First-principles data

| Compound | System | Functional | Remark | Initial-state O 1s binding-energy shift (relative to its element's mean in the defect-free film) [eV] | Initial-state O 1s binding-energy shift (relative to the same atom without the defect) [eV] |
|---|---|---|---|---|---|
| low-density amorphous InGaZnO4 (5.53 g/cm³) | O atom (bonded to 3 In and 1 Zn; to 2 In and 1 Zn without the defect; 3.90 Å from the defect) at an O vacancy holding one H (charge -1; as H on metal; the missing O was bonded to 1 In, 1 Ga and 1 Zn; nearest metals Zn at 1.8 Å, In at 2.4 Å, Ga at 2.8 Å, In at 2.9 Å and Zn at 3.0 Å) | DFT-r2SCAN | not checked against measurements; a learned potential made the glass; metals trap two of the electrons, and in HSE06 such forms are almost never as stable as charge +1; includes a lasting rearrangement of the glass; without the cell's charged background, about 0.2 eV higher per unit of positive charge; with the core hole its sign may differ | -0.49 | 0.10 |